First-principles data

isolated system of one neutral sulfur atom and one neutral lanthanum atom, lowest electronic state found, head-on collision, by centre-of-mass energy by scalar-relativistic MP2 (remark: not checked against measurements) → classical turning point at 1 eV 1.787 Å, classical turning point at 3 eV 1.733 Å, classical turning point at 10 eV 1.604 Å, classical turning point at 30 eV 1.406 Å, classical turning point at 100 eV 1.126 Å, classical turning point at 300 eV 0.842 Å
isolated system of one neutral molybdenum atom and one neutral platinum atom, lowest electronic state found, head-on collision, by centre-of-mass energy by scalar-relativistic ωB97M-V (remark: not checked against measurements; lacks spin-orbit coupling, which matters here) → classical turning point at 1 eV 1.848 Å, classical turning point at 3 eV 1.770 Å, classical turning point at 10 eV 1.612 Å, classical turning point at 30 eV 1.420 Å, classical turning point at 100 eV 1.182 Å
Ne–Ne pair (neutral atoms, isolated), lowest electronic state found, head-on collision, by centre-of-mass energy by scalar-relativistic r2SCAN (remark: this method missed its lab check on noble gases' repulsion below 80 eV) → classical turning point at 1000 eV 0.3078 Å, classical turning point at 3000 eV 0.1763 Å
isolated system of one neutral boron atom and one neutral rhenium atom, lowest electronic state found, head-on collision, by centre-of-mass energy by scalar-relativistic CCSD(T) (remark: not checked against measurements) → classical turning point at 1000 eV 0.4169 Å, classical turning point at 3000 eV 0.2723 Å
an isolated pair of neutral S and Ni atoms, lowest electronic state found, head-on collision, by centre-of-mass energy by scalar-relativistic ωB97M-V (remark: not checked against measurements) → classical turning point at 1 eV 1.511 Å, classical turning point at 3 eV 1.448 Å, classical turning point at 10 eV 1.309 Å, classical turning point at 30 eV 1.118 Å, classical turning point at 100 eV 0.878 Å, classical turning point at 300 eV 0.684 Å
an isolated pair of neutral Ag and Os atoms, lowest electronic state found, head-on collision, by centre-of-mass energy by scalar-relativistic Hartree-Fock (remark: not checked against measurements) → classical turning point at 300 eV 0.971 Å, classical turning point at 1000 eV 0.737 Å, classical turning point at 3000 eV 0.542 Å
isolated system of one neutral helium atom and one neutral boron atom, lowest electronic state found, head-on collision, by centre-of-mass energy by scalar-relativistic PBE0 (remark: not checked against measurements) → classical turning point at 1 eV 1.483 Å, classical turning point at 3 eV 1.070 Å, classical turning point at 10 eV 0.761 Å, classical turning point at 30 eV 0.560 Å, classical turning point at 100 eV 0.3643 Å, classical turning point at 300 eV 0.2071 Å
isolated system of one neutral rubidium atom and one neutral barium atom, lowest electronic state found, head-on collision, by centre-of-mass energy by scalar-relativistic Hartree-Fock (remark: not checked against measurements) → classical turning point at 1000 eV 0.704 Å, classical turning point at 3000 eV 0.4958 Å